DFT results

Crystal  Space group  Case  Theory  Remark  Result
Ca4LuB3O10  Cm  Ge substituting for B (site 2 of 2), 1 in 6  PBEsol  -  substitution energy 4.82 eV
Ti5V2C3  R-3m  O substituting for C (site 1 of 2), 1 in 12  r2SCAN+D3(BJ)-ATM  doubtful: the cells may differ in a second way, such as a distortion that only some of them made, so their differences needn't come from the stated change  density of states within about 0.4 eV of the Fermi level 0.742 states/eV per atom
lithium yttrium tungstate  P2/c  Pb substitutional on Li (Pb_Li), 1 in 4  r²SCAN  -  lattice constant a 5.092 Å; lattice constant b 5.846 Å; lattice constant c 11.00 Å; mean distance from the doped site to its 4 nearest neighbours 2.402 Å; change in volume per atom 2.432 %
MgPtTe  F-43m  neutral Mg on the Pt site (Mg_Pt), 24-atom cell, from the pure elements  LDA  doubtful: it includes the strain energy of another functional's geometry  formation energy 1.96 eV
Mg2Pb2SnS5  R3m  (11-20) surface, 3.9 Å film  PBEsol  -  surface energy 0.26 J/m2
RbKSb2S4  C2  (100) surface, 11.4 Å film  TASK  -  ionization potential 4.91 eV
Mg2VI6  P-31m  neutral I vacancy, 27-atom cell, from the pure elements  HSE06+D3(BJ)  doubtful: it includes the strain energy of another functional's geometry  formation energy 4.20 eV
Ta2NbAl2  -  thin film exposing the (100) face, about 14 Å thick (on the ordered crystal's own axes), with Ga for the outermost Al  PBEsol  -  mean distance to the nearest neighbour 2.590 Å; height between the outermost atoms 12.55 Å; distance from a replaced site to the nearest atom of the rest of the film 2.514 Å
In4Al4P3As5  Cm  neutral As-on-P antisite (next to 3 Al and 1 In), 32-atom cell  vdW-DF2  -  calculated widest gap near the Fermi level 0.909 eV; calculated gap between filled and empty levels 0.909 eV
RhZnSn  F-43m  (110) surface, 8.6 Å film  HISS  -  calculated band gap 0.00 eV
FrScSe2  P63/mmc  Bi substitutional on Se (Bi_Se), 1 in 16  PBEsol  doubtful: the moment doesn't fit the electron count, so bands are partly filled on this k-mesh  net spin moment of the cell 0.556 μB; largest spin moment on one atom 0.178 μB
Ca3Ni2Zn2Sb4  P-3m1  neutral Ni vacancy, 33-atom cell  r²SCAN  -  mean outward shift of the defect site's first shell of neighbours 0.013 Å; largest shift of a host atom 0.041 Å